Calculated properties

Crystal, Case, Theory, Remark, Result
N on O's site in amorphous In-Zn oxide (In:Zn = 1:3), "at an O site originally bonded to Zn at 1.92 Å, Zn at 2.15 Å, In at 2.17 Å, In at 2.43 Å", HISS, "a learned potential made the glass; not checked against measurements, and a related check on crystals missed; a single hole may be bound too weakly; one site in one model; includes a lasting rearrangement of the glass", transition level below conduction band (+1/0) 0.83 eV; transition level below conduction band (0/-1) 1.33 eV; transition level above valence band (+1/0) 2.12 eV; transition level above valence band (0/-1) 1.62 eV
PhSH adsorbed on α-cristobalite SiO2(101) with 4.9 single silanols per nm², "adsorbed as the whole molecule, 0.61 per square nanometre", ωB97M-V//r2SCAN+rVV10, the same calculation in r2SCAN+rVV10 missed its lab check, adsorption energy (negative if bound) -0.74 eV
"surface reaction AlH(CH₃)F_ads → Al(CH₃)F_ads + H_ads on IrAl(110), Al/Ir termination", -, r2SCAN+rVV10//rev-vdW-DF2, the same calculation in rev-vdW-DF2 missed its lab check; no saddle was found on the path, energy of the proposed path's top relative to the gas-phase reactant -3.37 eV
Ta6 cluster on Cu(111), "lowest-energy isomer identified, without surface reaction", RPBE, "the same calculation in r2SCAN+rVV10 missed its lab check; a larger cell may hold a lower, longer shape", binding energy per atom against isolated adatoms (positive if bound) 2.38 eV; energy to detach one atom as an isolated adatom 2.74 eV; energy per atom relative to the bulk metal 1.76 eV; binding energy per atom against free atoms (positive if bound) 5.71 eV; energy to split into adsorbed clusters of 4 and 2 atoms 3.36 eV